Simulation summary

We ran RPBE on a (101̄0) slab of MgScTa₂N₄ (space group P3̄m1) and found that its ΔE_H (RPBE) is -0.78 eV.
We ran DFT-HSE06 on K2NiF4-type CaNdAlO₄ (space group I4mm) (remark: 4f moments left out) and found that its magnetic moment is 0.00 μ_B/atom.
When HfV2O7 (space group P63/mmc) is calculated with DFT-HSE06, the calculated E_gap is 4.05 eV.
We ran DFT-r2SCAN on CeThO4 (space group R-3m) and found that its modulus of rigidity is 85 GPa and its elastic modulus is 223 GPa.
We ran DFT-HSE06 on Ca₂ScGaO₅ (space group Pnma) and found that its V/N is 13.0 Å³ per atom.
When InHf3S6 (space group R-3) is calculated with r2SCAN+rVV10, the V/N is 25.8 Å³ per atom.
We ran DFT-PBEsol on Ca2GeSiN4 (space group I-4) and found that its modulus of rigidity is 66 GPa and its elastic modulus is 169 GPa.
We ran DFT-r2SCAN on a (111) slab of Ti₂GaGe₃ (space group Pmma) and found that its surface energy is 1.38 J/m².
When a (001) slab of TlBi₄V₅W₄O₃₂ (space group P1) is calculated with r2SCAN+rVV10, the ionization potential (semilocal DFT) is 9.37 eV and the semilocal electron affinity χ = E_vac − EC is 8.02 eV.
We ran DFT-r2SCAN on TlAgMgCdSe4 (space group P-42c) (no spin) and found that its calculated density is 5.60 g/cm^3 and its cohesive energy per atom is 2.90 eV atom⁻¹.
We ran DFT-HSE06 on Ba₂YAlO₅ (space group P2₁/m) and found that its calculated direct gap Eg^dir is 5.11 eV.
When Bi₃NbO₈ (space group P1̄) is calculated with DFT-r2SCAN, the calculated density is 8.12 g/cm^3, the formation energy with respect to competing phases is 17 meV atom⁻¹ and the cohesive energy per atom is 4.69 eV atom⁻¹.
When Sb incorporated on the Te sublattice (SbTe) in BiTe₂O₅I (space group Amm2) is calculated with r2SCAN, against HSE06's band edges, the position of the defect's donor level below E_CBM is 2.19 eV, the acceptor ionisation energy (EA − EV) is 0.91 eV and the deepest defect transition level, from the nearer of the VBM and CBM is 0.91 eV.
We ran r2SCAN+rVV10 on La4SbO4Cl2 (space group I4/mmm) and found that its calculated density is 5.86 g/cm^3, its formation energy with respect to competing phases is 7 meV atom⁻¹, its cohesive energy per atom is 6.38 eV atom⁻¹ and its DOS at the Fermi level is 0.08 per eV per atom.
We ran DFT-r2SCAN on a (112̄3) slab of Ti₉O₂N₄ (space group P3̄c1) and found that its WF is 3.95 eV.
When Sr₇ZnSn₈O₂₄ (space group P4mm) (spin-paired calculation) is calculated with r2SCANh, the formation energy from the elements is -2.34 eV atom⁻¹.
We ran DFT-r2SCAN on Fe₃Co₄Zn (space group I4₁/amd) and found that its incompressibility is 193 GPa.
We ran DFT-r2SCAN on WPd₈ (space group I4/mmm) and found that its formation energy from the elements is -0.11 eV atom⁻¹.
We ran DFT-r2SCAN on Fe2P-type Pd₂Ge and found that its modulus of rigidity is 43 GPa and its elastic modulus is 119 GPa.
When Mn₃Ir₅ (space group Cmmm) is calculated with DFT-r2SCAN, the Fermi velocity (RMS average) is 3.92 10⁵ m/s, the a-axis plasma frequency is 4.30 eV, the ωp,b is 4.77 eV and the plasma frequency for light polarized along c is 4.97 eV.
We ran G0W0@r2SCAN (with r2SCAN's spin-orbit coupling added) on BeGaAlSbAsTe (space group P3m1) and found that its calculated spin-orbit-corrected G0W0 minimum direct gap is 1.19 eV and its smallest vertical gap minus band gap by single-shot GW including spin-orbit effects is 0.00 eV.
When the (0001) surface of Mg2Zr5Ta2N10 (space group R-3m) is calculated with DFT-r2SCAN, the surface energy is 0.05 J/m².
We ran DFT-r2SCAN on HfNiPd (space group P4/nmm) and found that its incompressibility is 168 GPa.
We ran DFT-r2SCAN on Ta₈W₇As₄ (space group I4/mmm) and found that its calculated density is 15.55 g/cm^3, its formation energy with respect to competing phases is 91 meV atom⁻¹, its cohesive energy per atom is 7.14 eV atom⁻¹ and its DOS at the Fermi level is 0.33 per eV per atom.
We ran r2SCAN+U ΔSCF, scaled to measurement on SrLuMgGa₂S₆F (space group P312) and found that its predicted lowest Ce³⁺ 4f → 5d excitation energy is 2.57 eV.
We ran r2SCAN+D4 on Ga₂CrTe₃ (space group R3m) and found that its incompressibility is 39 GPa.
We ran the single-layer tool (HSE06, on r2SCAN+rVV10's structure) on Pb₂Bi₂Cu₂O₄TeSe (space group Pmma) and found that its HSE06 energy gap of a single layer in vacuum is 1.08 eV.
When a (010) slab of KB₄CN₃ (space group Pmm2) is calculated with DFT-r2SCAN (remark: may be polar), the surface energy is 0.57 J/m².
We ran the study of adsorption in HSE06+D4 (starting from r2SCAN's structures) on the (10-10) surface of Zr15WN16 (space group P-6m2) (remark: on one of two sides that nearly tie) and found that its H adsorption energy (HSE06+D4) is -1.10 eV and its hydrogen adsorption energy minus nitrogen adsorption energy using HSE06 with the D4 dispersion correction is 0.53 eV.
When Rb₆Bi₇Te₁₄ (space group P3̄m1) is calculated with r2SCAN+rVV10, the V/N is 37.8 Å³ per atom.
We ran r2SCAN+rVV10 on InMo₃Te₃ (space group P6₃/m) and found that its calculated density is 7.35 g/cm^3, its formation energy with respect to competing phases is -9 meV atom⁻¹ and its cohesive energy per atom is 4.30 eV atom⁻¹.
We ran DFT-r2SCAN on V₃TcMn₂ (space group Cmmm) and found that its formation energy from the elements is -0.28 eV atom⁻¹.